Computed values

Calculations on silicon at the germanium position (Si_Ge) (site 1 of 2) in TiHfGe2O8 in P2, no. 3 (substitution level 1/8) with TM yield a theoretical largest energy gap near the Fermi level of 2.744 eV and a theoretical gap between the highest occupied and lowest unoccupied levels of 2.744 eV.
Calculations on a neutral In-on-P antisite (site 5 of 5) in In2Al6P5As3 in P3m1 (48-atom cell) with DFT-LDA (remark: doubtful: the moment doesn't fit the electron count, so bands are partly filled on this k-mesh) yield a M_tot per cell of 1.731 μ_B and a maximum site-projected spin moment of 0.281 μ_B.
Calculations on Sn7ZnIr4 in Amm2, no. 38 (intermediate defect pair) with DFT (PBEsol) (remark: doubtful) yield a binding energy E_b of the defect pair (negative for attraction) of 0.099 eV.
With DFT (PBEsol), we obtain for niobium at the aluminum position (Nb_Al) (site 3 of 5) in Al3Ti in I4/mmm, no. 139 (doped with 8.33% niobium) a DOS near E_F (about ±0.4 eV) of 0.436 states/eV per atom.
With HSE06 hybrid DFT, we obtain for Ni4Sr2GeSi in P-3m1, no. 164 a DOS near E_F (about ±0.4 eV) of 0.429 states/eV per atom.
Calculations on a neutral Pd-on-Ni antisite in MgScPdNi in F-43m (32-atom cell, from the pure elements) with r2SCAN+rVV10 yield a defect formation energy of -1.11 eV.
Calculations on the (11-20) surface of Ga2Al2BAs5 in R3m (7.8 Å film) with optB86b-vdW yield an E_vac − E_VBM of 5.25 eV.
With HSE06 hybrid DFT, we obtain for the (110) facet of ZrFe2SrO6 in Pmn21, no. 31 (8.8 Å thick film) (remark: not the ground state; doubtful: the cells may be in different spin or electronic states, so their differences needn't come from the stated change) an E_vac − E_VBM of 4.95 eV.
Calculations on the (11-20) surface of Cr2GaC in R-3m (4.3 Å film) with r2SCAN meta-GGA (remark: doubtful) yield an electron work function of 4.26 eV.
Calculations on the neutral germanium vacancy (V_Ge) (site 8 of 8) in Sn3Si5Ge8 in R3m, no. 160 (48 atoms per supercell) with r2SCAN meta-GGA yield an average outward breathing displacement of the defect's nearest neighbours of -0.406 Å and a maximum atomic displacement in the host lattice of 0.494 Å.
Calculations on CdNa2SiSe3S in Cm, no. 8 with HSE06 hybrid DFT yield a theoretical band gap E_g of 2.85 eV.
Calculations on the (100) facet of Ir2Ti in Cmmm, no. 65 (7.7 Å thick film) with vdW-DF yield a DOS near E_F (about ±0.2 eV) of 0.933 states/eV per atom.
Calculations on the neutral sulfur vacancy (V_S) (next to 1 Mn) in MnTe2S6 in C2/m, no. 12 (27-atom cell, μ_i = μ_i(pure element)) with BEEF-vdW (remark: doubtful: it includes the strain energy of another functional's geometry) yield a defect formation energy of 0.73 eV.
Calculations on the (10-10) facet of Cu3Sr in P63/mmc, no. 194 (10.8 Å thick film) with HSE06 hybrid DFT (remark: doubtful) yield a DOS near E_F (about ±0.2 eV) of 0.345 states/eV per atom.
With DFT (PBEsol), we obtain for the (101) facet of Ni3Pt2Fe2 in I4/mmm, no. 139 (7.8 Å thick film) a DOS near E_F (about ±0.2 eV) of 1.392 states/eV per atom, a spin polarization P close to the Fermi level of -62.42 % and a maximum site-projected spin moment of 2.936 μ_B.
With MS-PBEl, we obtain for the (110) facet of MoWSi2 in P4mm, no. 99 (13.4 Å thick film) a DOS near E_F (about ±0.2 eV) of 0.429 states/eV per atom.